{"compound": "vitreous Ga₂O₃", "system": "one Ne atom, lowest-energy site in one cell, centered 2.72 Å from the nearest atom of the pristine glass, shortest contact Ne–O 2.78 Å", "method": "rev-vdW-DF2 on r2SCAN+rVV10 geometries", "remark": "not checked against measurements; a learned potential made the glass", "solution energy (relative to the free gas, negative if bound) [eV]": 0.03}
{"compound": "RuSi", "space_group": "#221", "system": "Sb on the Si site", "method": "RPBE on r2SCAN geometries", "remark": "not checked against measurements", "dissolution energy of Sb with elemental bulk Sb and Si as reference states [eV]": 2.82}
{"compound": "amorphous SiOₓ with x = 1.75 (modelled as Si40O70)", "system": "one triplet O2 molecule, at one cell's lowest site, centred 2.97 Å from the nearest atom of the undisturbed glass, closest contact O to O 3.02 Å", "method": "PBE0-D3(BJ) on r2SCAN+rVV10 geometries", "remark": "not checked against measurements; the glass is a bond-switching model; the search can miss sites where the gas takes an electron or reacts", "solution energy (relative to the free gas, negative if bound) [eV]": -0.20}
{"compound": "TaN", "space_group": "#187", "system": "Sn on the N site, chemical potentials bounded by the elemental phases or spontaneous vacancy formation, competing compounds not considered", "method": "optB86b-vdW on r2SCAN geometries", "remark": "not checked against measurements; may not be converged with the cell's size", "solution energy of Sn under Ta-rich conditions, relative to bulk Sn [eV]": 9.45, "solution energy of Sn under N-rich conditions, relative to bulk Sn [eV]": 12.12}
{"compound": "TaC", "space_group": "#225", "system": "Fe on the C site", "method": "PBEsol on r2SCAN geometries", "remark": "not checked against measurements", "Fe impurity formation energy, referenced to bulk Fe and diamond [eV]": 3.70}
{"compound": "vitreous TiSi₂O₆", "system": "one CO2 molecule, guest in the most stable position of one cell, its centre 2.92 Å from the nearest atom of the empty glass, nearest guest–host pair O–O at 2.80 Å", "method": "r2SCAN+rVV10", "remark": "not checked against measurements; a learned potential made the glass; for the intact gas, which may also react with the glass", "solution energy (relative to the free gas, negative if bound) [eV]": -0.47, "vibrational zero-point contribution to the solution energy E_sol [eV]": 0.03}
{"compound": "vitreous Al₃O₃N", "system": "one N2 molecule, lowest-energy site in one cell, centered 1.58 Å from the nearest atom of the pristine glass, shortest contact N–Al 2.13 Å", "method": "r2SCAN on r2SCAN+rVV10 geometries", "remark": "not checked against measurements; a learned potential made the glass; bonds of the glass change; for the intact gas, which may also react with the glass", "solution energy (relative to the free gas, negative if bound) [eV]": 1.97}
{"compound": "added P atom in a-Cu₅₀Zr₅₀", "system": "relaxation started from the biggest holes in the network, averaged over sites", "method": "r²SCAN", "remark": "not checked against measurements; a learned potential made the glass", "solution energy relative to bulk P [eV]": -2.49}
{"compound": "Ta", "space_group": "#229", "system": "P interstitial, minimum-energy position, CN = 6 (P–Ta), via dissociation of PH₃ into dissolved P and free H₂", "method": "RPBE on rescaled r2SCAN geometries", "remark": "not checked against measurements", "E_sol (no ZPE) [eV]": 0.45, "solution energy E_sol with r²SCAN ZPE [eV]": 0.31}
{"compound": "Ni₂Si", "space_group": "#62", "system": "Re on the Ni site, most stable of the symmetry-inequivalent sites", "method": "r²SCAN", "remark": "not checked against measurements", "dissolution energy of Re with elemental bulk Re and Ni as reference states [eV]": 1.01}
{"compound": "extra Rh atom in PSG with P:Si = 1:8", "system": "q = 0, average of the lowest-energy sites of the cells", "method": "r2SCAN+rVV10 on r2SCAN geometries", "remark": "not checked against measurements; the glass is a bond-switching model", "solution energy relative to bulk Rh [eV]": 3.22, "solution energy relative to a free Rh atom [eV]": -2.57}
{"compound": "ZrSi₂", "space_group": "#63", "system": "vanadium on the Zr site", "method": "optB86b-vdW on r2SCAN geometries", "remark": "not checked against measurements", "dissolution energy of V with elemental bulk V and Zr as reference states [eV]": 1.92}